1. Hf₃Si₃P₈ in #5, neutral antisite P on the Si sublattice (PSi) (4-fold site), 28-atom cell: r²SCAN calculated energy gap between occupied and unoccupied states 0.000 eV
2. zirconium silicon telluride in #129: optB88-vdW calculated energy gap between occupied and unoccupied states 0.000 eV
3. GaIn₂AsSb₂ in #156: HSE calculated energy gap between occupied and unoccupied states 0.105 eV
4. ZnHg₆SeTe₆ in #160, P incorporated on the Te sublattice (PTe) (site 3 of 6), 5.56% P: DFT-LDA calculated energy gap between occupied and unoccupied states 0.000 eV